Simulation summary

We ran r²SCAN+rVV10 on the band of the O-H stretch of OH bonded to Hf and Si (one mode per cell) at the reacting site before the step O-Hf(NEtMe)(OH)2* + H2O → O-Hf(OH)3* + HNEtMe (earlier: Hf(NEtMe)4 binds at O-H and loses NEtMe as HNEtMe, then H2O replaces the grafted group's NEtMe with OH, releasing HNEtMe (twice)) on OH-terminated α-cristobalite SiO2(101) with 4.9 single Si-OH groups per nm² (1.6 nm² cell) and found that its bond length averaged over the stretching bonds is 0.968 Å and its k_∥ (Cartesian, interatomic, along the bond) is 46.8 eV/Å².